Simulation summary

We ran r2SCAN on HSE06 geometries on Cu on Si's site in diamond cubic Si (Fd-3m) (charge +1, spin 1, about C3v symmetry, nucleus: Si with 3 Si at 2.35 to 2.36 Å and 1 Cu at 2.42 Å, 2.42 Å from the atom with the most spin) (remark: the ground state is unsure) and found that its Voronoi spin population of the atom is 0.049 electrons.

When a substitutional Ga impurity at the Si site (Ga_{Si}) in alpha-quartz silicon dioxide (charge +1, spin 1, about C1 symmetry, nucleus: O with 2 Si at 1.59 to 1.64 Å, 2.48 Å from the atom with the most spin) is calculated with r2SCAN on HSE06 geometries (remark: HSE06, which gave the structure, may spread the hole too far), the Voronoi spin population of the atom is 0.139 electrons.

When the H interstitial adjacent to the H interstitial (H_{i}–H_{i}) in β-trisilicon tetranitride (charge -1, spin 1/2, about Cs symmetry, nucleus: Si with 4 N at 1.71 to 1.73 Å, 3.13 Å from the atom with the most spin, mean of 2 alike) is calculated with hybrid DFT (HSE06) (remark: this charge is never the stable one), the Voronoi spin population of the atom is 0.022 electrons, the atomic s spin population ρ_s (PAW sphere) is 0.009 electrons, the local p-channel spin population (PAW-sphere projection) is 0.010 electrons and the integrated d spin density inside the atomic PAW sphere is 0.001 electrons.

When the O interstitial adjacent to a substitutional B impurity at the Si site (O_{i}–B_{Si}) in 4H-carborundum (4H polytype, charge 0, spin 1/2, on the hexagonal site of Si, about C1 symmetry, nucleus: Si with 4 C at 1.87 to 1.89 Å, 4.52 Å from the atom with the most spin) is calculated with hybrid DFT (HSE06), the Voronoi spin population of the atom is 0.009 electrons, the atomic s spin population ρ_s (PAW sphere) is 0.001 electrons, the local p-channel spin population (PAW-sphere projection) is 0.004 electrons and the integrated d spin density inside the atomic PAW sphere is 0.001 electrons.

We ran hybrid DFT (HSE06) on an O vacancy adjacent to an O vacancy (V_{O}–V_{O}) in sinoite (disilicon dinitride oxide) (charge +1, spin 1/2, about Cs symmetry, nucleus: Si with 1 O at 1.63 Å and 3 N at 1.71 to 1.76 Å, 2.94 Å from the atom with the most spin, mean of 2 alike) (remark: this charge is never the stable one) and found that its Voronoi spin population of the atom is 0.004 electrons, its atomic s spin population ρ_s (PAW sphere) is 0.001 electrons, its local p-channel spin population (PAW-sphere projection) is 0.001 electrons and its integrated d spin density inside the atomic PAW sphere is 0.001 electrons.

When the N self-interstitial (N_{i}) in AlN (aluminium nitride) (charge -2, spin 1/2, about Cs symmetry, nucleus: Al with 5 N at 1.92 to 2.06 Å, 1.97 Å from the atom with the most spin) is calculated with DD-PBE0 on HSE06 geometries (remark: this charge is never the stable one), the Voronoi spin population of the atom is 0.017 electrons.

We ran r2SCAN on HSE06 geometries on the F interstitial (F_{i}) in zinc-blende SiGe (F-43m) (an ordered alloy, charge 0, spin 1/2, about Cs symmetry, nucleus: Ge with 1 F at 2.20 Å and 3 Si at 2.36 Å, with the most spin) (remark: this charge is never the stable one) and found that its Voronoi spin population of the atom is 0.291 electrons.

We ran hybrid DFT (HSE06) on a substitutional Mn impurity at the Hf site (Mn_{Hf}) in monoclinic hafnium dioxide (charge 0, spin 3/2, about C1 symmetry, nucleus: Hf with 7 O at 2.04 to 2.22 Å, 3.1 Å from the atom with the most spin) and found that its Voronoi spin population of the atom is 0.003 electrons, its atomic s spin population ρ_s (PAW sphere) is 0.001 electrons and its integrated d spin density inside the atomic PAW sphere is 0.002 electrons.

When a substitutional O impurity at the P site (O_{P}) in GaP (gallium(III) phosphide) (charge 0, spin 1/2, about C3v symmetry, nucleus: Ga with 1 O at 2.00 Å and 3 P at 2.36 to 2.40 Å, 3.74 Å from the atom with the most spin, mean of 3 alike) is calculated with DD-PBE0 on HSE06 geometries, the Voronoi spin population of the atom is 0.034 electrons.

We ran DD-PBE0 on HSE06 geometries on a Sn vacancy (V_{Sn}) in tetragonal rutile stannic oxide (charge -1, spin 1/2, about C1 symmetry, nucleus: Sn with 6 O at 1.95 to 2.10 Å, 4.43 Å from the atom with the most spin) (remark: the state is in doubt) and found that its Voronoi spin population of the atom is 0.000 electrons.